formula & case & method & remark & result \\
\hline
clean TiN(100) & reaction Ru(EtCp)2 → C14H17Ru* + H* (by C-H scission, on the surface's metal atoms; Ru(EtCp)2 = bis(ethylcyclopentadienyl)ruthenium) at a full inhibitor layer of diethyl disulfide (bound by Et2S2 → 2 C2H5S*; 2.8 per nm²), less one molecule per cell,, 1.78 nm² cell, gas at 10 Pa & transition-state theory on optB88-vdW//r²SCAN+rVV10 & not checked against measurements; other bonds change too; with estimated vibrations & common logarithm of the rate coefficient for the reverse process (per second) at 250 °C 11.7 \\
α-cristobalite SiO2(101) with 4.9 OCH3 per nm² & MoCl5 adsorbed, 1.63 nm² cell & rev-vdW-DF2//r²SCAN+rVV10 & not checked against measurements & energy change on adsorption of the intact molecule (negative if bound) -0.61 eV \\
bare W(110) slab & reaction [C4H9S]* + MoCp2H2 → H* + [C4H9S]MoH(C5H5)2 (MoCp2H2 = bis(cyclopentadienyl)dihydridomolybdenum) at a full inhibitor layer of butanethiol (bound by BuSH → C4H9S* + ½ H2; 6.1 per nm²), 1.48 nm² cell, gas at 10 Pa & transition-state theory on r²SCAN+rVV10 & not checked against measurements; from a constrained structure, not a true saddle; the final products' energy is unknown; with estimated vibrations & common logarithm of the net per-site reaction rate in s⁻¹ at 150 °C, competition from other reactions ignored -71.4; common logarithm of the net per-site reaction rate in s⁻¹ at 250 °C, competition from other reactions ignored -58.0; common logarithm of the net per-site reaction rate in s⁻¹ at 350 °C, competition from other reactions ignored -48.8 \\
amorphous HfO$_{2}$ with 6.7 OH/nm² & (cyclopentadienyl)trimethoxohafnium adsorbed on a full inhibitor layer of butanethiol (bound by BuSH + OH* → C4H9S* + H2O; 3.3 per nm²), less one molecule per cell,, 1.19 nm² cell, gas at 10 Pa & transition-state theory on optB88-vdW//r²SCAN+rVV10 & not checked against measurements; one patch of a glass that a learned potential made; with estimated vibrations & log10 θ$_{mol}$,eq (fractional, non-reactive) at 250 °C -2.2 \\
bare Cu(111) slab & reaction Ru(EtCp)2 → C14H17Ru* + H* (by C-H scission; Ru(EtCp)2 = bis(ethylcyclopentadienyl)ruthenium) at a full inhibitor layer of 1,2,4-triazole (bound by triazole → C2H2N3* + ½ H2; 5.4 per nm²), 1.48 nm² cell & optB88-vdW//r²SCAN+rVV10 & not checked against measurements; a lower path may exist; the inhibitors move aside, over an unknown barrier & E$_{TS}$ − E(separated reactants) 1.26 eV; activation barrier relative to the adsorbed state 2.34 eV; change in transition-state energy due to the inhibitor (inhibited − uninhibited, most favorable site on each) 1.08 eV \\
bare Ru(0001) slab & reaction Ir(MeCp)(chd) → Ir(chd)* + MeCp* (Ir(MeCp)(chd) = (1,3-cyclohexadiene)(methylcyclopentadienyl)iridium), 1.01 nm² cell, gas at 10 Pa & transition-state theory on optB88-vdW//r²SCAN+rVV10 & r2SCAN+rVV10 missed its lab check on sticking probabilities; a higher saddle may lie on the way; crowded by its periodic images & common logarithm of the rate coefficient for the reverse process (per second) at 250 °C 4.9; log10 of the reactive uptake coefficient at 250 °C 0.0 \\